[HSE06] SrSm₂Se₄ (I-42d) (remark: 4f levels left out): theoretical lowest direct bandgap = 2.54 eV, theoretical band gap with SOC = 2.36 eV